DFT results

Compound, Case, Method, Remark, Result
AlN, "H–Mg defect pair (H_i–Mg_Al), charge -1, spin 1/2, about Cs symmetry, nucleus: N with 4 Al at 1.87 to 1.92 Å and 1 H at 2.14 Å, 2.14 Å from the atom with the most spin", HSE06, this charge is never the stable one, isotropic ¹⁴N hfcc 11.1 MHz; axial part b of the ¹⁴N hyperfine interaction (A∥ = a_iso + 2b) 2.89 MHz; ¹⁴N nuclear quadrupole coupling constant -0.13 MHz; asymmetry of the EFG tensor 0.70; N↑ − N↓ in the atom's Voronoi cell 0.051 electrons; atomic s spin population ρ_s (PAW sphere) 0.004 electrons
GaN, "N–Ge defect pair (N_i–Ge_Ga), charge +1, spin 1/2, about C1 symmetry, nucleus: N with 4 Ga at 1.93 to 1.96 Å, 2.82 Å from the atom with the most spin", r²SCAN on HSE06 geometries, in a test radical the isotropic part was over 25% off the all-electron value, isotropic ¹⁴N hfcc 9.48 MHz; axial part b of the ¹⁴N hyperfine interaction (A∥ = a_iso + 2b) 2.24 MHz
cubic BN, "Mg–Be defect pair (MgB–BeB), charge -1, spin 1/2, about Cs symmetry, nucleus: N with 2 B at 1.49 Å, 1 Be at 1.64 Å and 1 Mg at 1.85 Å, with the most spin", HSE06, -, isotropic ¹⁴N hfcc 30.4 MHz; axial part b of the ¹⁴N hyperfine interaction (A∥ = a_iso + 2b) 31.0 MHz; ¹⁴N nuclear quadrupole coupling constant 3.07 MHz; asymmetry of the EFG tensor 0.82; N↑ − N↓ in the atom's Voronoi cell 0.556 electrons; atomic s spin population ρ_s (PAW sphere) 0.018 electrons